{"formula": "La4GeTe3", "sg": "Cmmm, no. 65", "xc": "r2SCAN+rVV10", "formation energy [eV per atom]": -1.71}
{"formula": "VWB3", "sg": "Cmcm, no. 63", "xc": "r²SCAN", "volume [Å³ per atom]": 8.8}
{"formula": "Fe3Ir2Pt", "sg": "P4/mmm", "xc": "r²SCAN", "nearest neighbours (Fe–Ir) [Å]": 2.58, "nearest neighbours (Fe–Pt) [Å]": 2.68}
{"formula": "YFeC", "sg": "Imma", "xc": "r²SCAN", "plasma frequency [eV]": 1.01, "rms Fermi velocity [×10⁵ m/s]": 2.21, "resistivity times mean free path [×10⁻¹⁶ Ω m²]": 124, "lowest plasma frequency [eV]": 0.95, "highest plasma frequency [eV]": 1.11, "resistivity times mean free path along best axis [×10⁻¹⁶ Ω m²]": 93.4}
{"formula": "Bi12MnO20", "sg": "C2, no. 5", "xc": "HSE", "computed band gap [eV]": 2.49}
{"formula": "Nb2Co3Ni3", "sg": "Pmmm, no. 47", "xc": "r²SCAN", "states at the Fermi level per eV per atom of its element (Nb 4d)": 0.17, "states at the Fermi level per eV per atom of its element (Co 3d)": 0.80, "states at the Fermi level per eV per atom of its element (Ni 3d)": 0.47}
{"formula": "ordered AuIn1.5Al0.5", "sg": "P-4m2, no. 115", "xc": "r²SCAN", "interband ε2 (0.5 eV)": 50, "interband ε2 (0.75 eV)": 29, "interband ε2 (1 eV)": 18, "interband ε2 (1.25 eV)": 13, "interband ε2 (1.5 eV)": 11, "interband ε2 (2 eV)": 18}
{"formula": "CsBr3", "sg": "Pnma, no. 62", "xc": "r2SCAN+rVV10", "volume [Å³ per atom]": 37.9}
{"formula": "BaMg2S3", "sg": "Immm, no. 71", "xc": "r²SCAN", "elastic constant (C11) [GPa]": 89.7, "elastic constant (C12) [GPa]": 33.2, "elastic constant (C13) [GPa]": 36.9, "elastic constant (C22) [GPa]": 108, "elastic constant (C23) [GPa]": 38.9, "elastic constant (C33) [GPa]": 115}
{"formula": "GdBiO4", "sg": "C2/c, no. 15", "xc": "r²SCAN", "electron mass (at 2° from c) [m_e]": 0.32, "electron mass (along b) [m_e]": 0.41, "electron mass (at 2° from the normal to the bc plane) [m_e]": 0.45}
{"formula": "V4Cr3Fe", "sg": "P4/mmm, no. 123", "xc": "r²SCAN", "density [g/cm³]": 6.84}
{"formula": "Ca3ZnAl3Ge2", "sg": "P-62m, no. 189", "xc": "r²SCAN", "plasma frequency [eV]": 3.16, "rms Fermi velocity [×10⁵ m/s]": 4.98, "resistivity times mean free path [×10⁻¹⁶ Ω m²]": 26.6, "lowest plasma frequency [eV]": 2.97, "highest plasma frequency [eV]": 3.25, "resistivity times mean free path along best axis [×10⁻¹⁶ Ω m²]": 25.9}
{"formula": "Ca5Zn2Bi", "sg": "I4/mcm, no. 140", "xc": "r²SCAN", "mean Bader charge (Ca) [e]": 1.25, "mean Bader charge (Zn) [e]": -1.91, "mean Bader charge (Bi) [e]": -2.43}
{"formula": "SnIr2S5", "sg": "P2/m, no. 10", "xc": "r2SCAN+rVV10", "electron effective mass [electron masses]": 1.40}
{"formula": "V2Al5Ge5", "sg": "Cmcm, no. 63", "xc": "r²SCAN", "mean interband ε2 from 800 to 2500 nm": 36}
{"formula": "MnTa2S5", "sg": "Cmcm, no. 63", "xc": "HSE", "computed band gap [eV]": 0.00}
{"formula": "Sr2Au4Ga3Bi", "sg": "P-4m2, no. 115", "xc": "r²SCAN", "electrons per atom (filled shells, Bi 6s)": 1.8, "band centre from the Fermi level (filled shells, Bi 6s) [eV]": -11.10, "electrons per atom (filled shells, Bi 6p)": 3.5, "band centre from the Fermi level (filled shells, Bi 6p) [eV]": -3.31}
{"formula": "Ni2AlSi", "sg": "P2_1, no. 4", "xc": "r²SCAN", "absorption of a small sphere in water (400 to 700 nm) [μm²/μm³]": 13, "absorption of a small sphere in water (700 to 1350 nm) [μm²/μm³]": 4.5}
{"formula": "Na3BaCa2BiSb2", "sg": "Amm2, no. 38", "xc": "r2SCAN+rVV10", "electron density of states mass [m_e]": 0.50, "effective density of conduction states at 300 K [per cm³]": 9e+18, "distance to the next conduction band [eV]": 0.26, "hole mass [m_e]": 0.57, "hole density of states mass [m_e]": 0.85, "effective density of valence states at 300 K [per cm³]": 2e+19}
{"formula": "Li3CrO4Cl", "sg": "P4/nmm, no. 129", "xc": "r²SCAN", "hole mass (in the ab plane) [m_e]": 5.4, "hole mass (along c) [m_e]": 3.8}
{"formula": "CaNiCu", "sg": "Cm, no. 8", "xc": "r²SCAN", "absorption of a small sphere in water (400 to 700 nm) [μm²/μm³]": 19, "absorption of a small sphere in water (700 to 1350 nm) [μm²/μm³]": 6.2}
{"formula": "Ag4Zn2Ga", "sg": "Cmmm", "xc": "r²SCAN", "quadrupole coupling size (Ga) [MHz]": 13.1, "highest NQR line (Ga) [MHz]": 6.73}
{"formula": "YCo2GeP", "sg": "I4mm, no. 107", "xc": "r²SCAN", "field gradient Vzz (Ge) [×10²¹ V/m²]": 9.12, "field gradient's asymmetry (Ge)": 0.00, "quadrupole coupling size (Ge) [MHz]": 43.2, "highest NQR line (Ge) [MHz]": 7.21, "field gradient Vzz (P) [×10²¹ V/m²]": 4.88, "field gradient's asymmetry (P)": 0.00}
{"formula": "CaLaCuSeS2", "sg": "Cmcm, no. 63", "xc": "r²SCAN", "hole mass (along a) [m_e]": 0.73, "hole mass (along c) [m_e]": 2.2, "hole mass (along b) [m_e]": 15}
{"formula": "Sr4Te2SeS", "sg": "P2/m", "xc": "r2SCAN+rVV10", "gap slope with pressure [meV/GPa]": -63.2, "computed gap slope with log volume [eV]": 2.69, "computed least direct gap slope with log volume [eV]": 2.69, "hydrostatic bulk modulus [GPa]": 42.5}
{"formula": "Ta4SnC2As", "sg": "P-6m2", "xc": "r²SCAN", "volume [Å³ per atom]": 15.0}
{"formula": "CuInZrTe3", "sg": "Cmcm", "xc": "r2SCAN+rVV10", "elastic constant (C11) [GPa]": 79.6, "elastic constant (C12) [GPa]": 23.0, "elastic constant (C13) [GPa]": 12.3, "elastic constant (C22) [GPa]": 52.5, "elastic constant (C23) [GPa]": 15.9, "elastic constant (C33) [GPa]": 97.5}
{"formula": "Y3ZnAl2", "sg": "P4/mmm, no. 123", "xc": "r²SCAN", "reflectance (450 nm) [%]": 57, "reflectance (550 nm) [%]": 59, "reflectance (633 nm) [%]": 59, "reflectance (650 nm) [%]": 59}
{"formula": "Ru2HfIn", "sg": "P4/mmm, no. 123", "xc": "r²SCAN", "volume [Å³ per atom]": 16.6}
{"formula": "Mn3Cr2Nb(PO4)6", "sg": "P1, no. 1", "xc": "r2SCAN+U", "log moment slope with log volume": 0.18, "hydrostatic bulk modulus [GPa]": 116}
{"formula": "MgPt7Ge2Bi2", "sg": "I4/mmm, no. 139", "xc": "r²SCAN", "reflectance (450 nm) [%]": 64, "reflectance (550 nm) [%]": 61, "reflectance (633 nm) [%]": 60, "reflectance (650 nm) [%]": 60}
{"formula": "SrBiO2I", "sg": "Cmcm, no. 63", "xc": "r²SCAN", "electron density of states mass [m_e]": 0.90, "effective density of conduction states at 300 K [per cm³]": 2.1e+19, "distance to the next conduction band [eV]": 0.49, "hole mass [m_e]": 2.2, "hole density of states mass [m_e]": 3.7, "effective density of valence states at 300 K [per cm³]": 1.8e+20}